First-principles data

Calculations on trigonal YAg3In2 [No. 164] with r²SCAN yield a mass density of 8.37 g cm⁻³, an E_hull (compound itself excluded from the hull) of 54 meV atom⁻¹, a cohesive energy (E_coh) of 3.18 eV/atom and a DOS at the Fermi level of 0.46 per eV per atom.
Calculations on Y2Mg2Zn15 [R-3m] with r²SCAN yield a mass density of 6.58 g cm⁻³, an E_hull (compound itself excluded from the hull) of 12 meV atom⁻¹, a cohesive energy (E_coh) of 2.04 eV/atom and a DOS at the Fermi level of 0.23 per eV per atom.
Calculations on HfH3 [P63/mmc] with r²SCAN yield a mass density of 10.44 g cm⁻³, an E_hull (compound itself excluded from the hull) of 35 meV atom⁻¹, a cohesive energy (E_coh) of 3.73 eV/atom and a DOS at the Fermi level of 0.29 per eV per atom.
Calculations on monoclinic Sc7Ti2TaN10 [No. 12] with r²SCAN yield a mass density of 5.63 g cm⁻³, an E_hull (compound itself excluded from the hull) of 18 meV atom⁻¹, a cohesive energy (E_coh) of 6.72 eV/atom and a DOS at the Fermi level of 0.23 per eV per atom.
With r²SCAN, we obtain for Ti2O2N [Pmmn] a mass density of 4.49 g cm⁻³, an E_hull (compound itself excluded from the hull) of 58 meV atom⁻¹, a cohesive energy (E_coh) of 6.68 eV/atom and a DOS at the Fermi level of 0.22 per eV per atom.
With r²SCAN, we obtain for DyCuAl [P-62m] a mass density of 7.45 g cm⁻³, an E_hull (compound itself excluded from the hull) of -50 meV atom⁻¹ and a DOS at the Fermi level of 0.59 per eV per atom.
Calculations on KHg2NbMo2Te3Se3 [P31m] with r²SCAN+rVV10 yield a mass density of 7.47 g cm⁻³.
With r²SCAN, we obtain for monoclinic Na2BaMo2O8 [No. 15] a mass density of 4.17 g cm⁻³ and a cohesive energy (E_coh) of 5.38 eV/atom.
With revTPSS, we obtain for tetragonal Y4InAlSi4 [No. 83] a mass density of 4.94 g cm⁻³ and a DOS at the Fermi level of 0.31 per eV per atom.
With r²SCAN, we obtain for trigonal Mo4ReN3 [No. 156] a mass density of 11.17 g cm⁻³, an E_hull (compound itself excluded from the hull) of 34 meV atom⁻¹, a cohesive energy (E_coh) of 5.93 eV/atom and a DOS at the Fermi level of 0.35 per eV per atom.
With r²SCAN, we obtain for trigonal Na3Li3As2 [No. 164] a mass density of 2.48 g cm⁻³, an E_hull (compound itself excluded from the hull) of 8 meV atom⁻¹ and a cohesive energy (E_coh) of 2.39 eV/atom.
With PBEsol, we obtain for cubic Au4Be3 [No. 229] a mass density of 14.06 g cm⁻³, an E_hull (compound itself excluded from the hull) of 38 meV atom⁻¹ and a DOS at the Fermi level of 0.31 per eV per atom.
Calculations on trigonal Ti2NbTe6 [No. 162] with rev-vdW-DF2 yield a mass density of 6.66 g cm⁻³, an E_hull (compound itself excluded from the hull) of 24 meV atom⁻¹ and a DOS at the Fermi level of 0.66 per eV per atom.
Calculations on tetragonal Sr6AuAl7O16 [No. 122] with r²SCAN yield a mass density of 4.09 g cm⁻³, an E_hull (compound itself excluded from the hull) of 8 meV atom⁻¹ and a cohesive energy (E_coh) of 5.98 eV/atom.
Calculations on monoclinic Mg2PdH4 [No. 15] with r²SCAN yield a mass density of 3.48 g cm⁻³, an E_hull (compound itself excluded from the hull) of 29 meV atom⁻¹ and a cohesive energy (E_coh) of 2.70 eV/atom.
With r²SCAN+rVV10, we obtain for KNaSrHgSbAs [Pmc21] a mass density of 5.29 g cm⁻³, an E_hull (compound itself excluded from the hull) of -8 meV atom⁻¹ and a cohesive energy (E_coh) of 2.53 eV/atom.